Simulation summary

rev-vdW-DF2 predicts that CHCOH adsorbed on Ir(100) has a ΔZPE of adsorption of 0.09 eV, a net adsorbate charge (Bader partitioning of the electron density) of -0.26 e, a ΔΦ (after minus before adsorption) at one adsorbate per 1.19 nm² of -0.24 eV and a highest adsorbate normal-mode frequency (harmonic approximation) of 3557 cm⁻¹. r2SCAN+rVV10 gives layered hexagonal AlN doped with 25 cat% Dy, held flat (zero pressure, one Al36Dy12N48 SQS) a Q_Bader(Al), mean of 2.50 e, a Q_Bader(Dy), mean of 1.87 e and a Q_Bader(N), mean of -2.34 e. LAK on r2SCAN geometries gives an O atom (bonded to 5 Zn; to 4 Zn without the defect; 2.47 Å from the defect) at an O vacancy holding one H (charge -1; as H on metal; the missing O was bonded to 1 In and 3 Zn; nearest metals Zn at 1.3 Å, In at 2.0 Å, Zn at 2.1 Å, Zn at 2.3 Å and Zn at 3.1 Å) in amorphous In-Zn oxide (In:Zn = 1:3) (remark: such values missed their lab check; a learned potential made the glass; it may ionize in a larger cell; metals trap two of the electrons, and in HSE06 such forms are almost never as stable as charge +1) a ¹⁷O quadrupolar coupling constant C_Q of -2.96 MHz. r2SCAN meta-GGA gives tetragonal (P42/nmc) HfO2 with Sn on 6.25% of the cation sites (clamped to the polar phase's (111) plane at +2% biaxial strain, in its own lowest orientation, one quasi-random Hf30Sn2O64 cell) (remark: not checked against measurements; the tetragonal cell is distorted, and is tetragonal only on average) a computed Eg (counting any defect levels) of 4.89 eV.